HSE predicts that ordered Ge0.25Si0.75O2 (C2) (+1.6% biaxial strain in the (001) plane, other dimensions held) has a theoretical band gap of 6.90 eV.